DFT results

CCCHCHCC adsorbed on the Mo(111) surface
functional: rev-vdW-DF2
remark: this method missed its lab check
reaction energy of formation from gaseous CH4 and gaseous H2: 4.74 eV